DFT results

With r²SCAN, we obtain for Y2WRuB4 in Pmn21 a square root of the Fermi-surface average of v_F² of 1.65 10⁵ m/s.
Calculations on TlRhCs2H6 in #225 with HSE yield a net magnetic moment μ of 0.00 Bohr magnetons per atom.
With r2SCAN with spin-orbit coupling, we obtain for K3Cu3P2 in R-3m an E_inv (r2SCAN, negative for inverted bands) of 1.46 eV.
With r²SCAN, we obtain for PdNiLiGe in #62 a density of 8.17 g/cc, an E_hull (compound itself excluded from the hull) of 47 meV/atom, a cohesive energy (E_coh) of 3.98 eV atom⁻¹ and a total density of states (TDOS) at E_F of 0.49 per eV per atom.
Calculations on Tc3Re in #187 with anisotropic Eliashberg theory in PBEsol yield a T_c obtained by solving the anisotropic Eliashberg equations of 4.9 K.
With r²SCAN, we obtain for Nowotny–Juza CdLiAs an atomic volume of 20.6 Å3/atom.
Calculations on MoNbNaO6 in #4 with r2SCANh yield an atomic volume of 12.6 Å3/atom.
Calculations on Al7Li2Si3As4 in #119 with r²SCAN yield a net magnetic moment μ of 0.00 Bohr magnetons per atom.